DFT results

C_Si–F complex near the interface between SiO2 and the polar faces of 4H-SiC, 4H-SiC(0001) Si-face/SiO2, interface no. 1, 3.2 Å on the semiconductor side | HISS (remark: one site in one model; includes a wider rearrangement of the stack; not checked against measurements) | energy required to remove the bound F as a free atom when the Fermi level lies at the 4H-SiC valence band maximum (VBM) 4.32 eV